First-principles data

PET-MAD-S 1.6 (machine-learned potential) gives AlGa₂N₂Sb (space group P3m1) a formation energy from the elements of -0.55 eV/atom. optB88-vdW predicts that CaCsBrCl₂ (space group P4/mbm) (remark: doubtful: it includes the strain energy of another functional's geometry) has a formation energy from the elements of -2.53 eV/atom. r2SCAN+D3(BJ) gives GaAlSe3 (space group Cmc21) a formation energy from the elements of -0.83 eV/atom. r2SCAN+D3(BJ) gives VNb₃Ta₂C₃ (space group P3m1) a formation energy from the elements of -0.62 eV/atom. PET-OMat-S (machine-learned potential) gives SrSiAs₂ (space group I-42d) a formation energy from the elements of -0.60 eV/atom. r2SCAN gives Ag₂Pb₂SeTeF₂ (space group P4mm) a formation energy from the elements of -1.14 eV/atom. PBEsol predicts that PtZrO₄ (space group I4₁md) has a formation energy from the elements of -1.95 eV/atom. RPA@r2SCAN gives PdPtCa₂ (space group Fm-3m) a formation energy from the elements of -0.74 eV/atom. r2SCAN gives Ti3Zn2Ga (space group P4/mmm) a formation energy from the elements of -0.33 eV/atom. vdW-DF3-opt1 predicts that Zn₂Na₂PAs (space group P-6m2) has a formation energy from the elements of -0.41 eV/atom. MS0 gives LuNaPo₂ (space group R-3m) a formation energy from the elements of -0.97 eV/atom. PET-OMat-S (machine-learned potential) gives BiTe2 (space group C2/m) a formation energy from the elements of -0.15 eV/atom. PBEsol predicts that Mo₂WTa₃ (space group P4/mmm) has a formation energy from the elements of -0.16 eV/atom. r2SCAN predicts that Ca₂SrBaI₈ (space group Immm) has a formation energy from the elements of -2.05 eV/atom. HSE06 predicts that GaSrH₅ (space group F-43m) has a formation energy from the elements of -0.20 eV/atom. optB88-vdW predicts that SnZnAuRu (space group F-43m) has a formation energy from the elements of 0.13 eV/atom. PET-OMat-S (machine-learned potential) predicts that InY₂N (space group P6₃/mmc) has a formation energy from the elements of -1.10 eV/atom. rev-vdW-DF2 predicts that Ga₅N₂P₃ (space group Imm2) (remark: doubtful: it includes the strain energy of another functional's geometry) has a formation energy from the elements of -0.32 eV/atom. r2SCAN-L gives AlNb₂N (space group P6₃/mmc) a formation energy from the elements of -0.81 eV/atom. rev-vdW-DF2 predicts that ZnSb₂Te (space group R3m) has a formation energy from the elements of -0.12 eV/atom. RPA@r2SCAN predicts that In₂LiNaO₄ (space group I-4) has a formation energy from the elements of -1.78 eV/atom. PET-OMat-S (machine-learned potential) gives Zn₃CaSe₄ (space group Pm) a formation energy from the elements of -0.92 eV/atom. r2SCAN gives SnAu₂SSe₂ (space group Cmc2₁) a formation energy from the elements of -0.21 eV/atom. HSE06 gives GaAl₃P₂Sb₂ (space group C2) a formation energy from the elements of -0.44 eV/atom.